[r2SCAN+rVV10] pristine W(110), reaction Ru(EtCp)2 → C14H17Ru* + H* (by C-H scission; Ru(EtCp)2 = bis(ethylcyclopentadienyl)ruthenium) at a full inhibitor layer of butanethiol (bound by BuSH → C4H9* + S* + ½ H2; 2.7 per nm²), less one molecule per cell,, 1.48 nm² cell (remark: not checked against measurements; a spectator ligand has slipped on or left its metal; no path to this product was searched): reaction energy (from the separated reactants to the adsorbed products) = -1.89 eV
[RPBE//rev-vdW-DF2] reaction (Cp)* → cyclo[CCHCHCHCH]* + H* on Al/Ni-terminated NiAl(110) precovered with 12.8 Al per nm², 0.94 nm² cell (remark: not checked against measurements; the surface itself rearranges): reaction energy (each species adsorbed separately) = 0.92 eV
[RPBE//rev-vdW-DF2] scission of surface-bound CH2CH into surface-bound CH2 and CH on Mo(110) (remark: not checked against measurements): reaction energy (each species adsorbed separately) = -0.40 eV
[RPBE//r2SCAN+rVV10] Si0.5Ge0.5(100)-2×1 capped with one Cl per dimer atom, etch step (*Si)SiCl3 + Cl(g) → *Si• + SiCl4(g) (Cl• breaking the last Si-Si back bond; once the site has reacted with 2 Cl2), 1.22 nm² cell (remark: not checked against measurements; includes the strain of a crowded layer; one random arrangement of the alloy; other bonds change too; without the halogen atom's spin-orbit coupling): reaction energy (from the separated reactants to the separated products) = -5.66 eV, reaction energy (from the separated reactants to the adsorbed products, before desorption) = -5.48 eV
[ωB97M-V//r2SCAN+rVV10] amorphous HfO2 surface with an OH density of 6.7 nm⁻², reaction [CHO2]* + HfCp(NMe2)3 → NMe2* + [CHO2]Hf(C5H5)(NMe2)2* (HfCp(NMe2)3 = (cyclopentadienyl)tris(dimethylamido)hafnium) at a full inhibitor layer of HCOOH (bound by HCOOH + OH* → CHO2* + H2O; 6.7 per nm²), less one molecule per cell,, 1.19 nm² cell (remark: not checked against measurements; one patch of a glass that a learned potential made): reaction energy (from the separated reactants to the adsorbed products) = -1.40 eV
[r2SCAN+rVV10] bare TiN(100), reaction BuCN → C5H8N* + H* (by C-H scission, on the surface's metal atoms; BuCN = pentanenitrile), 1.16 nm² cell (remark: not checked against measurements): reaction energy (from the separated reactants to the adsorbed products) = -1.05 eV
[optB88-vdW//rev-vdW-DF2] CCN* dissociation to C2* + N* on the NiSi(111) surface exposing both Ni and Si (remark: not checked against measurements): reaction energy (each species adsorbed separately) = 0.24 eV
[rev-vdW-DF2//r2SCAN+rVV10] H-saturated 4H-SiC(0001), reaction H* + H* → H2(g) (recombinative desorption) at two neighbouring top atoms (Si-H and Si-H), 0.98 nm² cell (remark: not checked against measurements): reaction energy (to the separated products) = 3.13 eV
[rev-vdW-DF2] bond scission in CH2* yielding CH* + H* on hexagonal MoSi2(10-11) terminated by Si atoms (remark: not checked against measurements): reaction energy (each species adsorbed separately) = 0.15 eV
[rev-vdW-DF2//r2SCAN+rVV10] hexagonal wurtzite ZnO(0001) surface hydroxylated with 5.6 bridge-bonded OH per nm², reaction O-H* + SiMe3(NMe2) → O-SiMe3* + HNMe2 (first ligand exchange), 1.08 nm² cell (remark: not checked against measurements; the polar slab has an unscreened field): reaction energy (from the separated reactants to the separated products) = -0.87 eV, reaction energy (from the separated reactants to the adsorbed products, before desorption) = -1.29 eV, desorption energy of the gaseous product = 0.42 eV
[RPBE//r2SCAN+rVV10] RuAl(110) with 1.0 F per nm² on its terrace, etch step *AlF + *F → AlF2(g) (the Al is an adatom, and takes F from the terrace), 1.00 nm² cell (remark: not checked against measurements; its electronic state is in doubt; r2SCAN+rVV10's magnetism here may be an artefact; the open-shell product is less sure): reaction energy (to the separated products) = 2.06 eV, desorption energy of the gaseous product = 2.59 eV
[RPBE//rev-vdW-DF2] elementary step Si(CH3)(OC(CH3)(CHC(CH3)(O)))* → SiOC(CH3)(CHC(CH3)(O))* + CH3* over Co(0001) (remark: not checked against measurements): reaction energy (each species adsorbed separately) = 0.63 eV